r2SCAN meta-GGA run on tetragonal YPt₂Ag (space group P4/mmm) finished: states at the Fermi level = 0.15 per eV per atom
r2SCAN+rVV10 run on LiTl3Cl6 (space group P21/c) finished: nearest neighbours (Li–Cl) = 2.53 Å, nearest neighbours (Tl–Cl) = 2.59 Å
r2SCAN+rVV10 run on orthorhombic Sr₂LaIr (space group Amm2) finished: mean Bader basin volume (Sr) = 36.3 Å³, mean Bader basin volume (La) = 37.8 Å³, mean Bader basin volume (Ir) = 38.9 Å³
r2SCAN meta-GGA run on tetragonal HfPdCu (space group P4/nmm) finished: field gradient Vzz (Hf) = 5.36 ×10²¹ V/m², field gradient's asymmetry (Hf) = 0.00, quadrupole coupling size (Hf) = 437 MHz, highest NQR line (Hf) = 93.6 MHz, field gradient Vzz (Pd) = -9.91 ×10²¹ V/m², field gradient's asymmetry (Pd) = 0.00
r2SCAN + spin-orbit coupling run on monoclinic KMgInAs₂ (space group C2/m) finished: valence spin splitting = 0.00 meV, valence spin splitting coefficient α = 0.00 eV Å, conduction spin splitting = 0.00 meV, conduction spin splitting coefficient α = 0.00 eV Å
r2SCAN meta-GGA run on tetragonal Ag₉InGa₂ (space group P4/mmm) finished: states at the Fermi level per eV per atom of its element (Ag 4d) = 0.055, states at the Fermi level per eV per atom of its element (In 5s) = 0.13, states at the Fermi level per eV per atom of its element (In 5p) = 0.56, states at the Fermi level per eV per atom of its element (Ga 4s) = 0.12, states at the Fermi level per eV per atom of its element (Ga 4p) = 0.65
r2SCAN meta-GGA run on hexagonal Ti₆GaSn₂ (space group P-62m) finished: log moment slope with log volume = 7.12, hydrostatic bulk modulus = 112 GPa
r2SCAN meta-GGA run on ZnBeF4 (space group I-4) finished: nearest neighbours (Be–F) = 1.55 Å, nearest neighbours (Zn–F) = 1.90 Å
r2SCAN meta-GGA run on orthorhombic LaPtO₃ (space group Pbcm) finished: net moment = 0.00 μB/atom
r2SCAN meta-GGA run on orthorhombic ScNiGa₂ (space group Cmcm) finished: colour CIELAB (L*) = 77, colour CIELAB (a*) = -1, colour CIELAB (b*) = 6, colour CIELAB (C*) = 6
r2SCAN meta-GGA run on tetragonal Sc₃Ru₂Cu (space group P4/mmm) finished: volume = 16.6 Å³/atom
r2SCAN+rVV10 run on monoclinic MnV₂S₆ (space group C2/m) finished: bulk modulus = 43 GPa
r2SCAN meta-GGA run on tetragonal ordered Zr₃In₀.₅Ga₀.₅ (space group P4/mmm) finished: resistivity times mean free path along worst axis = 17.6 ×10⁻¹⁶ Ω m²
r2SCAN meta-GGA run on orthorhombic ZrGaH (space group Pnma) finished: mean interband ε2 from 800 to 2500 nm = 38
r2SCAN+rVV10 run on cubic Rb₂PbCl₆ (space group Fm-3m) finished: mean Bader basin volume (Rb) = 28.2 Å³, mean Bader basin volume (Pb) = 16.0 Å³, mean Bader basin volume (Cl) = 31.3 Å³
r2SCAN meta-GGA run on monoclinic KYbSiS₄ (space group P2₁) finished: gap slope with pressure = -35.7 meV/GPa, calculated gap slope with log volume = 0.90 eV, calculated least direct gap slope with log volume = 0.85 eV, log moment slope with log volume = 0.04, hydrostatic bulk modulus = 25.2 GPa